First-principles data

* BaSrZn2SiSn in P3m1, no. 156, neutral zinc self-interstitial, 24 atoms per supercell: optB88-vdW density of states within about 0.4 eV of the Fermi level 0.349 states/eV per atom
* CdPb5S3Se3 in Pmm2, no. 25, nitrogen incorporated on the sulfur sublattice (site 1 of 3), 1-in-6 replacement: PBEsol calculated gap between filled and empty levels 0.000 eV
* Mg2Ni3P in P63/mmc, (10-10) surface, 8.5 Å film: r2SCAN mean distance to the nearest neighbour 2.385 Å, distance between the film's outermost nuclei 7.247 Å, shortest distance between two atoms 2.181 Å
* Fe2Sr2CaBa3O12 in P-4, no. 81: r2SCAN formation energy -2.3 eV/atom